Calculated properties

* MoP in P$\bar{6}$m2, structure type WC, shear plane (0001), shear direction [2$\bar{1}$$\bar{1}$0], other σ$_{ij}$ = 0: r2SCAN (remark: past the first instability in r2SCAN) relative change in shear-plane spacing at 24.5% shear strain 2.7 %, relative change in shear-plane spacing at 28% shear strain 3.4 %, relative change in shear-plane spacing at 31.5% shear strain 4.1 %
* hydroxylated monoclinic HfO$_2$($\bar{1}$11) surface (2.3 terminal OH/nm², 2.3 bridging OH/nm²), I atom (bonded to Hf of the surface; accepting 2 H bonds from O) of reacted SiI4 (split into I3Si (on Hf and O) and I (on Hf)), adsorbed at a surface density of 0.76 × 10¹⁴ per cm²: r²SCAN ΔSCF on r²SCAN+rVV10 geometries (remark: not checked against measurements; other products may be lower) I 3d5/2 core-electron binding energy shift (ΔCEBE) relative to I bound to Si in an isolated SiI$_4$ molecule -2.91 eV, initial-state contribution to the I 3d5/2 core-level shift relative to I bonded to Si in gas-phase SiI$_4$ -1.96 eV, final-state component ΔE$_{final}$ of the I 3d5/2 shift from I bonded to Si in SiI$_4$ gas -0.95 eV
* tetragonal rutile SnO$_2$, Mo-on-Sn substitution (Mo$_\text{Sn}$), charge 0, spin 1, about C2h symmetry, nucleus: Sn with 6 O at 2.06 to 2.07 Å, 3.72 Å from the atom with the most spin, mean of 2 alike: HSE06 (remark: the isotropic part lacks core polarization) smallest-magnitude ¹¹⁹Sn A-tensor principal component -81.7 MHz, principal ¹¹⁹Sn hyperfine coupling constant of intermediate magnitude -81.7 MHz, largest-magnitude ¹¹⁹Sn A-tensor principal component -88.6 MHz
* threefold-coordinated Ge defect (bonded to three Ge) to which Cl is added, near the interface of Al$_2$O$_3$ on (001)-oriented Ge, 0.3 Å deep in Ge, interface 1, top Al$_2$O$_3$/Ge(001) interface: HSE06 (remark: one site in one model; the passivant also bonds to other atoms) net magnetic moment (spin only) in charge state 0 0.00 μB, Cl–Ge bond length, the shortest bond of the Cl atom, in charge state 0 2.237 angstrom, net atomic charge on the Cl atom from IAO population analysis, charge state 0 -0.16 e
* SiH3(NMe2) adsorbed on Si(111), with one OH on each top Si atom, adsorbed without dissociation, 0.87/nm²: ωB97M-V//r²SCAN+rVV10 (remark: not checked against measurements; an idealized termination) adsorbate binding energy E$_b$ (more negative = stronger binding) -0.55 eV
* amorphous In-Ga-Zn-O (In:Ga:Zn = 2:1:3), In atom (bonded to 4 O; 2.76 Å from the defect) at interstitial H (charge -1; as H on metal; nearest metals In at 1.8 Å, Zn at 2.4 Å, Zn at 2.5 Å, In at 2.8 Å and Zn at 3.0 Å): r2SCAN (remark: such values missed their lab check, which had only other elements; a learned potential made the glass; usually not the lowest form at this charge) ¹¹⁵In quadrupole coupling C_Q (eQV_zz/h) 279 MHz, electric field gradient asymmetry parameter 0.82
* OsAl in Pm-3m, In migration by the vacancy mechanism, on Os's site, paired with a vacancy of Os: optB86b-vdW on r²SCAN geometries (remark: the same calculation in r2SCAN missed its lab check; an upper bound) E$_a$ for diffusion at constant c$_v$ 2.71 eV
* Ti2AlN in P63/mmc, interstitial C, most stable site, C takes a site of N and pushes that atom out, C next to 6 Ti, host N displaced off the lattice sites: r2SCAN (remark: rough, from a coarse k-mesh) relaxation volume ΔV$_{rel}$ 5.2 Å3
* reaction Ru(C6H6)(chd)* → Ru(chd)* + C6H6* on Ru(10-15) precovered with 11.8 H per nm², 1.69 nm² cell, chd: 1,3-cyclohexadiene: harmonic transition-state theory on optB88-vdW//rev-vdW-DF2 (remark: the same calculation in rev-vdW-DF2 missed its lab check on clean surfaces' barriers; an adsorbate's ring lies on the surface, and has nearly left its metal; may be too fast, as any rise to the separated fragments isn't counted) log₁₀ of the forward rate constant k$_f$ (s⁻¹) at 200 °C 9.9, log₁₀ of the forward rate constant k$_f$ (s⁻¹) at 300 °C 10.5, log₁₀ of the forward rate constant k$_f$ (s⁻¹) at 400 °C 11.0
* ordered Hf$_{0.5}$Zr$_{0.5}$O$_2$ in Pc, complex formed by a C-on-O substitution and a Sc-on-Hf substitution (C$_\text{O}$–Sc$_\text{Hf}$), ordered phase of the alloy, minimum-energy defect configuration at each q: DD-r²SCAN (remark: the pair may not be bound; its two charges lie on unlike sites or axes; not checked against measurements) (3-/1-) defect level above the top of the valence band 3.83 eV, ∂(ε(-1/-3) − E$_{VBM}$)/∂P 13 meV/GPa, linear pressure coefficient of E$_{CBM}$ − ε(-1/-3) 0 meV/GPa
* H:InP(001)-2×2, neutral O atom on P's site, 1.39 nm² periodic cell with one H atom on every dimer: HSE06-D3(BJ)//r²SCAN+rVV10 (remark: r2SCAN+rVV10 missed its lab check; a structure isn't fully relaxed) segregation energy from the ninth atomic layer to the top atomic layer (a threefold site next to one anion) (negative if favourable) -0.56 eV
* (101) surface of α-cristobalite SiO$_2$ with a single-silanol density of 4.9 nm⁻², etch step (*O)SiF2(CH3) + HF(g) + NH3(g) → *OH + NH3(g) + SiF3(CH3)(g) (HF breaking the last Si-O back bond, with NH3 as the proton's relay), cell area 1.63 nm²: r²SCAN+rVV10 (remark: the saddle covers only a later part of the step; so low a frequency is only rough) lower-bound value of the transition structure's imaginary frequency 108 cm-1